Simulation summary

* HfTaMn2 (P4/mmm), (110) surface, 6.5 Å film: DFT-r2SCAN net spin moment 0.8 μB per atom
* PrCo2Si2 (I4/mmm): DFT-HSE06 net spin moment 0.4 μB per atom
* ruthenium iridium oxide (RuIrO4) (I41md), (110) face, 11.2 Å thick film: DFT-HSE06 D(E) averaged from about 0.2 eV below to about 0.2 eV above EF 0.380 states/eV per atom
* W4MoS6Te4 (Cm), sheet, 1 layer: r2SCAN+D3(BJ) (remark: doubtful) VBM depth below vacuum 5.0 eV
* SnGe10Si (P3m1), neutral tin vacancy (V_{Sn}), cell size N_atoms = 48: DFT-HSE06 calculated energy of the lowest unoccupied state relative to the highest occupied state 0.000 eV
* barium strontium sulfide (Ba2SrS3) (Immm): DFT-PBEsol formation energy per atom -2.2 eV atom⁻¹
* Fe10SnPb (C2/m): MACE-MPA-0 (machine-learned potential) average volume per atom 13 Å³ per atom
* AlGaCo2Ir2Ti2 (P-4m2): DFT-r2SCAN lattice parameter along the a axis 4.239 Å, c-axis length 5.999 Å